Simulation summary

In4Ga4As3Sb5 in Pmm2, orthorhombic, neutral arsenic vacancy defect (v_{As}) (site 2 of 3), 32 atoms per supercell, pure elements as reference | r2SCAN | ΔEf: 2.90 eV
zinc-blende BePo in F-43m, neutral Be vacancy, 32-atom cell, Be-rich | rMS-RPBEl (remark: doubtful: it includes the strain energy of another functional's geometry) | ΔEf: 1.32 eV
K3ReC4N4O2 in P-1, neutral N-on-C antisite (site 1 of 2), 28-atom cell, from the pure elements | vdW-DF2 | ΔEf: 1.01 eV
HfPtSe2Te2 in P-3m1, trigonal, neutral selenium-on-tellurium antisite defect (Se_{Te}), 24 atoms per supercell, pure elements as reference | MACE-MPA-0 (machine-learned potential) (remark: doubtful: it includes the strain energy of another functional's geometry) | ΔEf: -0.97 eV
LaZnSi in P63/mmc, neutral C interstitial, 36-atom cell, from the pure elements | MS1 (remark: doubtful: it includes the strain energy of another functional's geometry) | ΔEf: 1.40 eV
CsKZn2As2 in P-3m1, trigonal, neutral copper at an interstitial site (Cu_{i}), 24 atoms per supercell, pure elements as reference | r²SCAN+SOC (remark: doubtful: it includes the strain energy of another functional's geometry) | ΔEf: 1.96 eV
InGa3Se2S2 in P-3m1, trigonal, neutral indium vacancy defect (v_{In}), 48 atoms per supercell, pure elements as reference | vdW-DF2 (remark: doubtful: it includes the strain energy of another functional's geometry) | ΔEf: 1.61 eV
BaBiBO4 in C2/m, monoclinic, neutral bismuth vacancy defect (v_{Bi}), 42 atoms per supercell, pure elements as reference | r2SCAN | ΔEf: 5.58 eV
HfZr3STe7 in P3m1, trigonal, neutral zirconium vacancy defect (v_{Zr}) (site 2 of 3), 48 atoms per supercell, pure elements as reference | PET-OMAD-S (machine-learned potential) (remark: doubtful: it includes the strain energy of another functional's geometry) | ΔEf: 5.11 eV
Ba2HgPSb in P-1, neutral P vacancy, 30-atom cell, from the pure elements | HSE06 (remark: doubtful: it includes the strain energy of another functional's geometry) | ΔEf: 1.85 eV
Pt2Se3Te in P1, triclinic, neutral platinum-on-tellurium antisite defect (Pt_{Te}) (site 2 of 2), 36 atoms per supercell, pure elements as reference | r²SCAN+D3(BJ) | ΔEf: 1.10 eV
YCo4Ni8 in C2/m, monoclinic, neutral nickel vacancy defect (v_{Ni}) (10-fold site), 26 atoms per supercell, pure elements as reference | MACE-MPA-0 (machine-learned potential) | ΔEf: 1.38 eV
Sr2GdRuO6 in P21/c, neutral Gd-on-Sr antisite, 40-atom cell, from the pure elements | SevenNet-l3i5+D3(BJ) (machine-learned potential) (remark: not the ground state) | ΔEf: -1.56 eV
VFeRh14 in P4/mmm, neutral Fe-on-Rh antisite (site 2 of 5), 32-atom cell, from the pure elements | r2SCAN | ΔEf: -0.62 eV
Ti8PdSi2Sb4 in C2, monoclinic, neutral silicon self-interstitial (Si_{i}), 30 atoms per supercell, pure elements as reference | r2SCAN | ΔEf: 1.41 eV
Ga5Al2As7 in Imm2, orthorhombic, neutral arsenic-on-gallium antisite defect (As_{Ga}) (site 3 of 3), 28 atoms per supercell, pure elements as reference | PET-OMat-S (machine-learned potential) | ΔEf: 1.81 eV
LaCrF6 in Fm-3m, cubic, neutral chromium-on-lanthanum antisite defect (Cr_{La}), 32 atoms per supercell, pure elements as reference | HSE06 | ΔEf: 7.88 eV
CsCuSe4 in P212121, neutral Cs vacancy, 48-atom cell, from the pure elements | HSE06 (remark: doubtful: it includes the strain energy of another functional's geometry) | ΔEf: 3.53 eV
Ti2VGe6 in C222, orthorhombic, neutral titanium vacancy defect (Va_{Ti}), 36 atoms per supercell, pure elements as reference | PBEsol | ΔEf: 3.24 eV
MgCdIn4O8 in C2/m, monoclinic, neutral indium vacancy defect (v_{In}) (4-fold site), 28 atoms per supercell, pure elements as reference | HSE06 (remark: doubtful: it includes the strain energy of another functional's geometry) | ΔEf: 8.62 eV
MgZn2S3 in I-4m2, tetragonal, neutral sulfur self-interstitial (S_{i}), 30 atoms per supercell, pure elements as reference | MACE-MPA-0 (machine-learned potential) | ΔEf: 1.38 eV
FeRh4AuGa2 in P4/mmm, tetragonal, neutral iron-on-gold antisite defect (Fe_{Au}), 32 atoms per supercell, pure elements as reference | r2SCAN (remark: doubtful: it includes the strain energy of another functional's geometry) | ΔEf: -1.08 eV
NiCr2S4 in Fd-3m, neutral S vacancy, 28-atom cell, from the pure elements | PBEsol (remark: doubtful) | ΔEf: 3.04 eV
Ca3Pd8Au in Cm, monoclinic, neutral palladium vacancy defect (v_{Pd}) (site 1 of 4), 36 atoms per supercell, pure elements as reference | optB88-vdW (remark: doubtful: it includes the strain energy of another functional's geometry) | ΔEf: 1.09 eV
Sr5Ca2 in C2/m, neutral Ca vacancy, 28-atom cell, Ca-rich | r2SCAN | ΔEf: 1.09 eV
WMo3Cu2Al10 in Cmmm, neutral Cu vacancy, 32-atom cell, from the pure elements | PET-OMat-S (machine-learned potential) | ΔEf: 1.30 eV
LaNiGeN in P4/nmm, tetragonal, neutral nickel-on-germanium antisite defect (Ni_{Ge}), 32 atoms per supercell, pure elements as reference | SevenNet-l3i5 (machine-learned potential) | ΔEf: 1.61 eV
La5Ag2Sn in I4/mcm, tetragonal, neutral lanthanum vacancy defect (v_{La}) (14-fold site), 32 atoms per supercell, pure elements as reference | r2SCAN | ΔEf: 1.28 eV
YScGa in P4/nmm, tetragonal, neutral gallium-on-yttrium antisite defect (Ga_{Y}), 24 atoms per supercell, pure elements as reference | GAM (remark: doubtful: it includes the strain energy of another functional's geometry) | ΔEf: 1.22 eV
TiMoSn in I4/mmm, tetragonal, neutral tin vacancy defect (v_{Sn}), 30 atoms per supercell, pure elements as reference | BLYP (remark: doubtful: it includes the strain energy of another functional's geometry) | ΔEf: 0.51 eV
CrNbCN in P4/mmm, tetragonal, neutral oxygen at an interstitial site (O_{i}), 32 atoms per supercell, pure elements as reference | HSE06 (remark: doubtful: it includes the strain energy of another functional's geometry) | ΔEf: 3.14 eV
Ti3Nb2Al2C3 in R-3m, rhombohedral, neutral nitrogen at an interstitial site (N_{i}), 40 atoms per supercell, pure elements as reference | r2SCAN | ΔEf: -0.41 eV